DFT results

GGA-PBEsol gives B2 cobalt aluminide (+1.5% [110] uniaxial strain) (remark: without LO-TO splitting) a top zone-centre optical mode of 346 1/cm.